DFT results

Calculations on the reaction Mo((CH3)3CN)2* → Mo(CH3C(CH2)(CH3)N)((CH3)3CN)* + H* on Mo(110) with RPBE//rev-vdW-DF2 (remark: this method puts whole depositions too far uphill; a ligand is bound by another atom than usual) yield a ΔE_rxn (species adsorbed separately) of -0.53 eV.
With r2SCAN+rVV10, we obtain for the reaction MoO2Cl2 → MoOCl2(H)* + O* (in which the surface's Si-Si bond parts, with what it took from the surface in brackets) on OH/H-terminated Si(100)-(2×1) (one of each per dimer, all OH on the same side of the dimer row) (1.18 nm² of surface per supercell) (remark: not checked against measurements; other bonds change too) a ΔE_rxn (separated reactants → adsorbed products) of -2.15 eV.
Calculations on the reaction Al (second layer) + Ge (top layer) → Al (top layer) + Ge (second layer) (direct exchange between the top two layers; the two bonded atoms swap places directly, with no adatom or vacancy to help) on clean Si(001)-2×1, with its top layer of Ge (2.36 nm² cell) with HSE06-D3(BJ)//r2SCAN+rVV10 (remark: not checked against measurements) yield an E_rxn to the product, at the best site located of -0.46 eV.
With rev-vdW-DF2, we obtain for Ir(PF3)2* → Ir(PF3)* + PF3* on Si-terminated IrSi(011) (lattice parameters b < a < c) (remark: this method puts whole depositions too far uphill) a ΔE_rxn (species adsorbed separately) of 0.53 eV.
Calculations on the reaction HCl* → Cl* + H* on Rh(111) with RPBE//rev-vdW-DF2 (remark: not checked against measurements) yield a ΔE_rxn (species adsorbed separately) of -1.29 eV.
With optB88-vdW//r2SCAN+rVV10, we obtain for the reaction Hf(NMe2)4 → Hf(NMe2)3* + NMe2* (Hf(NMe2)4 = tetrakis(dimethylamido)hafnium) at a full inhibitor layer of ethanol (bound by EtOH → C2H5O* + ½ H2; 5.7 per nm²), less one molecule per cell, on clean Ru(0001) (1.57 nm² of surface per supercell) (remark: not checked against measurements; a product has no bond to the surface, and might desorb; the inhibitors move aside, over an unknown barrier) a ΔE_rxn (separated reactants → adsorbed products) of -0.84 eV.
Calculations on AlH(N(CH3)2)(ads) → AlH(ads) + N(CH3)2(ads) on IrAl(110) (Al/Ir-terminated) with r2SCAN+rVV10//rev-vdW-DF2 (remark: this method puts whole depositions too far uphill; a bond is so stretched that an adsorbate may be little more than its pieces) yield a ΔE_rxn (species adsorbed separately) of 0.95 eV.
Calculations on breakdown of Ni(C2H4)Cl already adsorbed on Al/Ni-terminated NiAl(110) into NiCl* and C2H4* with rev-vdW-DF2 (remark: this method puts whole depositions too far uphill) yield a ΔE_rxn (species adsorbed separately) of 0.71 eV.
With RPBE//r2SCAN+rVV10, we obtain for the etch step *ReF5 + *F → ReF6(g) (the Re is an adatom, and takes F from the terrace) on Re(0001) with 1.0 F per nm² on its terrace (1.05 nm² cell) (remark: not checked against measurements; the open-shell product is less sure) a reaction energy including product desorption of 1.46 eV and an E_des(product) of 0.34 eV.
With optB88-vdW//r2SCAN+rVV10, we obtain for the reaction [C2H3O2]* + Mo(CO)6 → [C2H3O2]Mo(CO)5* + CO at a full inhibitor layer of acetic acid (bound by AcOH → C2H3O2* + ½ H2; 7.4 per nm²), less one molecule per cell, on clean W(110) (1.48 nm² of surface per supercell) (remark: not checked against measurements) a ΔE_rxn (separated reactants → adsorbed products) of 0.61 eV and an overall reaction energy, separated reactants to separated products of 0.79 eV.
With RPBE//rev-vdW-DF2, we obtain for the reaction Ti(CH3)Br3* → TiBr3* + CH3* on Al-terminated γ-TiAl(110) (remark: this method puts whole depositions too far uphill; may include the slab's own magnetism) a ΔE_rxn (species adsorbed separately) of 0.06 eV.
Calculations on the reaction H* + H* → H2(g) (recombinative desorption) at neighbouring atoms of two dimers in one row (Ge-H and Si-H) on (001)-(2×1) surface of Ge, clean away from the reaction site (slab model with a 2.56 nm² lateral cell) with RPBE//r2SCAN+rVV10 (remark: not checked against measurements) yield a ΔE_rxn (separated products) of 0.86 eV and a reaction energy to the adsorbed products, before desorption of 1.03 eV.
Calculations on the reaction [C5H13O2Si]* + Ru(tmm)(CO)3 → [C5H13O2Si]Ru(tmm)(CO)2* + CO (Ru(tmm)(CO)3 = tricarbonyl(trimethylenemethane)ruthenium) at a full inhibitor layer of trimethoxy(propyl)silane (bound by Si(nPr)(OMe)3 + H* → SiC5H13O2* + CH4O; 1.6 per nm²), less one molecule per cell, on amorphous Ta2O5 with 4.7 OH/nm² (1.27 nm² of surface per supercell) with optB88-vdW//r2SCAN+rVV10 (remark: not checked against measurements; one patch of a glass that a learned potential made; the slab has a lower form) yield a ΔE_rxn (separated reactants → adsorbed products) of 0.53 eV and an overall reaction energy, separated reactants to separated products of 0.91 eV.
With ωB97M-V//r2SCAN+rVV10, we obtain for the reaction [C2H3O2]* + MoO2Cl2 → Cl* + [C2H3O2]MoO2Cl at a full inhibitor layer of acetic acid (bound by AcOH + NH2* → C2H3O2* + NH3; 4.3 per nm²), less one molecule per cell, on amorphous Si3N4 with 4.3 NH2 and 4.3 NH per nm² (1.16 nm² cell) (remark: not checked against measurements; its edge-sharing tetrahedra may be unusually reactive; one patch of a glass that a learned potential made; the slab has a lower form) a ΔE_rxn (separated reactants → adsorbed products) of -0.06 eV and an overall reaction energy, separated reactants to separated products of 0.27 eV.
Calculations on the reaction O-[C4H12NSi]* + MoOCl4 → O-MoOCl3* + [C4H12NSi]Cl at a full inhibitor layer of bis(dimethylamino)dimethylsilane (bound by SiMe2(NMe2)2 + H* → SiC4H12N* + C2H7N; 1.8 per nm²), less one molecule per cell, on amorphous Al2O3 with 7.2 OH/nm² (1.11 nm² of surface per supercell) with r2SCAN+rVV10 (remark: not checked against measurements; one patch of a glass that a learned potential made; other bonds change too; the slab has a lower form) yield a ΔE_rxn (separated reactants → adsorbed products) of -1.05 eV and an overall reaction energy, separated reactants to separated products of -0.24 eV.
Calculations on the reaction [C2H5O]* + Hf(NMe2)4 → NMe2* + [C2H5O]Hf(NMe2)3 (Hf(NMe2)4 = tetrakis(dimethylamido)hafnium) at a full inhibitor layer of ethanol (bound by EtOH + OH* → C2H5O* + H2O; 4.5 per nm²) on hydroxylated m-ZrO2(-111) surface (4.5 bridging OH/nm²) (1.33 nm² of surface per supercell) with rev-vdW-DF2//r2SCAN+rVV10 (remark: not checked against measurements; other bonds change too) yield a ΔE_rxn (separated reactants → adsorbed products) of 0.31 eV and an overall reaction energy, separated reactants to separated products of 0.50 eV.
Calculations on the reaction Ti-O + H2O → Ti-OH + H-O of one molecule with one Ti-O bond in a-SrTiO3 (typical-bond average, N = 3) with rev-vdW-DF2 on r2SCAN+rVV10 geometries (remark: the same calculation in r2SCAN+rVV10 missed its lab check on reaction energies; a learned potential made the glass; the search is unsure in glasses with a metal; at some sites the attacked bond doesn't fully break) yield a ΔrE relative to the infinitely separated molecule and glass, negative if exoergic of -0.03 eV.
Calculations on SiBrCl3* → SiBrCl2* + Cl* on the Si-terminated Mo3Si(110) surface with r2SCAN+rVV10//rev-vdW-DF2 (remark: not checked against measurements; an adsorbed state has a lower form, perhaps behind a barrier) yield a ΔE_rxn (species adsorbed separately) of -1.14 eV.
Calculations on breakdown of Ti(NH2)F3 already adsorbed on N/Ti-terminated TiN(100) into TiF3* and NH2* with optB88-vdW//rev-vdW-DF2 (remark: this method puts whole depositions too far uphill) yield a ΔE_rxn (species adsorbed separately) of 1.77 eV.
Calculations on breakdown of CCC already adsorbed on Al-terminated Al3Ti(110) into C2* and adsorbed C with RPBE//rev-vdW-DF2 (remark: not checked against measurements) yield a ΔE_rxn (species adsorbed separately) of 1.68 eV.
With optB88-vdW//rev-vdW-DF2, we obtain for the loss of one Cl atom from adsorbed SiH3Cl to the Co/Si-terminated CoSi2(110) surface, leaving SiH3* and Cl* (remark: not checked against measurements) a ΔE_rxn (species adsorbed separately) of -0.81 eV.
Calculations on the reaction O-H* + HfCp2Cl2 → O-Hf(C5H5)2Cl* + HCl (HfCp2Cl2 = dichlorobis(cyclopentadienyl)hafnium) at a full inhibitor layer of acetic acid (bound by AcOH + OH* → C2H3O2* + H2O; 3.4 per nm²) on amorphous SiO2 with 4.1 OH per nm² (1.45 nm² cell) with r2SCAN+rVV10 (remark: not checked against measurements; a spectator ligand has slipped on or left its metal; one patch of a glass that a learned potential made; the slab has a lower form) yield a ΔE_rxn (separated reactants → adsorbed products) of 0.91 eV and an overall reaction energy, separated reactants to separated products of 1.29 eV.
Calculations on the reaction O-H* + HfI4 → O-HfI3* + HI at a full inhibitor layer of ethanol (bound by EtOH + OH* → C2H5O* + H2O; 5.9 per nm²) on amorphous HfO2 with 6.7 OH per nm² (1.19 nm² cell) with ωB97M-V//r2SCAN+rVV10 (remark: not checked against measurements; one patch of a glass that a learned potential made; the separated products may be too high) yield an overall reaction energy, separated reactants to separated products of -0.77 eV.
With RPBE//rev-vdW-DF2, we obtain for the reaction Ir(Cp)* → Ir* + (Cp)* on Ir(111) precovered with 5.8 O per nm² (slab area 1.03 × 10⁻¹⁴ cm² per cell) (remark: this method puts whole depositions too far uphill) a ΔE_rxn (species adsorbed separately) of 1.03 eV.